First-principles data

Within r2SCAN meta-GGA, trigonal Zn3MgS2Se2 (No. 156) (remark: without LO-TO splitting) is found to have a top optical phonon of 356 cm⁻¹.
tetragonal Au4Ru2Sc3Zr3 (No. 139) was studied in MACE-MPA-0 (machine-learned potential) (remark: without LO-TO splitting), where its top optical phonon equals 222 cm⁻¹.
Within HSE06 hybrid DFT, tetragonal Sn2ZrTiAs2 (No. 99) (at the lattice parameters of TiZrSn2Sb2) (remark: without LO-TO splitting) is found to have a top optical phonon of 210 cm⁻¹.
Within HSE06 hybrid DFT, orthorhombic MoYO3 (No. 62) (ε = +2.4% along [001], all other strain components zero) (remark: not the ground state) is found to have a largest spin moment on one atom of 1.957 μB, an energy relative to the unstrained cell of 5.851 meV/atom and a uniaxial stress, positive in tension of 6.297 GPa.
tetragonal NiCoP (No. 129) was studied in HSE03, where its volume equals 11 Å³ per atom.
Within r2SCAN meta-GGA, orthorhombic IrRu5CrTi (No. 38) (under 8 GPa) is found to have a lattice constant a of 3.739 Å, a lattice constant b of 7.551 Å, a lattice constant c of 7.532 Å, a density of 12.45 g/cm³, a mean distance to the nearest neighbour of 2.584 Å and a shortest distance from Cr to its first shell of neighbours of 2.550 Å.
orthorhombic GaTi3C (No. 63) was studied in MACE-MPA-0 (machine-learned potential), where its lowest optical phonon at the zone centre (negative if imaginary) equals 116.1 cm⁻¹.
hexagonal GaHf2N (No. 194) (under uniaxial strain of +1.5% in the [1-100] direction) was studied in PET-OMat-S (machine-learned potential), where its lowest optical phonon at the zone centre (negative if imaginary) equals 54.84 cm⁻¹.
Within r²SCAN+rVV10, tetragonal GaYSi2 (No. 123) is found to have a computed band gap of 0.0 eV.
Fe3MnB2 (Fmm2) was studied in r2SCAN meta-GGA, where its density of states within about 0.4 eV of the Fermi level equals 0.517 states/eV per atom, its spin polarisation near the Fermi level equals -21.35 % and its largest spin moment on one atom equals 2.729 μB.
1T-SnS2 (ε = -3% along [1-100], all other strain components zero) was studied in PET-OMAD-S+D3(BJ) (machine-learned potential), where its energy relative to the unstrained cell equals 7.980 meV/atom and its uniaxial stress, positive in tension equals -4.205 GPa.
Within r2SCAN meta-GGA, tetragonal NiLa2O2 (No. 139) (at the lattice parameters of La2NiN2) is found to have a mean distance to the nearest neighbour of 2.105 Å and a mean distance from the O site to its first shell of neighbours of 1.882 Å.
Within HSE06+D3(BJ), rhombohedral HgYNS (No. 166) is found to have a volume of 19 Å³ per atom.
Within DD-r²SCANH, cubic CdO2 (No. 205) (at the lattice parameters of MgO2) is found to have a computed band gap of 4.8 eV.
Within WC, BaCa2C3N6 (C2/m) (remark: doubtful: it includes the strain energy of another functional's geometry) is found to have an energy of formation of -1.0 eV per atom.
tetragonal BAl4As4Sb (No. 119) was studied in HSE06 hybrid DFT, where its lattice constant a equals 3.932 Å, its lattice constant c equals 28.60 Å, its density equals 4.057 g/cm³, its mean distance to the nearest neighbour equals 2.401 Å, its shortest distance from B to its first shell of neighbours equals 2.259 Å and its longest distance from B to its first shell of neighbours equals 2.259 Å.